Computed values

DFT (PBEsol) run on Nb2ZnAl3 (P63/mmc) finished: volume = 15.2 Å³/atom
DFT (PBEsol) run on orthorhombic As2 Ga2 In1 Sb1(100) surface (Imm2, #44), 8.4 Å film finished: electron affinity = 3.93 eV
rVV10 run on tetragonal Cu1 In3 Pd12 (P4/mmm, #123) finished: density of states within about 0.4 eV of the Fermi level = 0.859 states/eV per atom
hybrid DFT (HSE06) run on hexagonal Ca1 Ge2 La1 Ni4 (P-6m2, #187), neutral Ca antisite on the La site, 32-atom cell, from the pure elements (remark: doubtful: it includes the strain energy of another functional's geometry) finished: formation energy = 0.42 eV
PET-OMat-S (machine-learned potential) run on tetragonal Al4 La2 Mg1 Zn3 (P-4m2, #115), neutral Mg antisite on the La site, 30-atom cell, from the pure elements finished: formation energy = 2.51 eV
DFT (PBEsol) run on tetragonal Al4 Pt4 Sr3 (I-42m, #121), neutral native Pt interstitial, 33-atom cell finished: density of states within about 0.4 eV of the Fermi level = 0.457 states/eV per atom
EV93 run on tetragonal C1 Si2 (I41/amd, #141), Ge dopant on a C site, 1 in 10 finished: density of states within about 0.4 eV of the Fermi level = 0.119 states/eV per atom
r²SCAN+rVV10 run on monoclinic Fe3 Ni2 Pt4(001) surface (C2/m, #12), 7.6 Å film finished: density of states within about 0.2 eV of the Fermi level = 0.671 states/eV per atom, spin polarisation near the Fermi level = -58.77 %, largest spin moment on one atom = 3.482 μB
DFT (PBEsol) run on Fe4Rh4Ni5 (P-1), neutral Ni vacancy (next to 5 Fe, 4 Ni and 3 Rh), 26-atom cell, from the pure elements finished: formation energy = 1.95 eV
DFT (PBEsol) run on monoclinic C1 Si7 (Cm, #8) (remark: doubtful: it relaxed to a cell whose proportions differ from the given one's by over 8%) finished: density of states within about 0.4 eV of the Fermi level = 0.109 states/eV per atom
PET-OMat-S (machine-learned potential) run on rhombohedral Ag1 Ca2 I1 O6 (R3, #146), neutral native I interstitial, 30-atom cell, from the pure elements finished: formation energy = 2.32 eV
DFT (LDA) run on rhombohedral F6 Ir1 K1(11-20) surface (R-3m, #166), 3.8 Å film finished: magnetic moment = 0.25 μB/atom
DFT (r2SCAN) run on hexagonal Ge2 Ir3 Si1 Ti3 (P-62m, #189) finished: formation energy = -0.89 eV/atom
DFT (PBEsol) run on Sc6Ir3RhSn2 (I4mm) finished: volume = 18.2 Å³/atom
DFT (PBEsol) run on orthorhombic Au4 Ga8 Mn3 Re1 (Fmm2, #42) finished: formation energy = -0.08 eV/atom
DFT (r2SCAN) run on cubic Al1 N1 (F-43m, #216), Co dopant on an Al site, 1 in 27 finished: lattice constant a = 4.374 Å, mean distance from the doped site to its 4 nearest neighbours = 1.941 Å, change in volume per atom = 0.264 %